crystal, system, method, remark, "log10 of the net rate per site in s⁻¹, ignoring competing reactions (150 °C)", "log10 of the net rate per site in s⁻¹, ignoring competing reactions (250 °C)", "log10 of the net rate per site in s⁻¹, ignoring competing reactions (350 °C)"
amorphous SiO2 with 4.1 OH per nm², "reaction O-[C4H12NSi]* + Hf(OiPr)4 → O-Hf(OiPr)3* + [C4H12NSi]OiPr (Hf(OiPr)4 = tetraisopropoxohafnium) at a full inhibitor layer of bis(dimethylamino)dimethylsilane (bound by SiMe2(NMe2)2 + H* → SiC4H12N* + C2H7N; 2.1 per nm²), less one molecule per cell,, 1.45 nm² cell, gas at 10 Pa", transition-state theory on optB88-vdW//r²SCAN+rVV10, not checked against measurements; an unconfirmed saddle; crowded by its periodic images; one patch of a glass that a learned potential made; the reference layer relaxed to a lower form; the slab has a lower form; with estimated vibrations, -8.7, -6.1, -5.8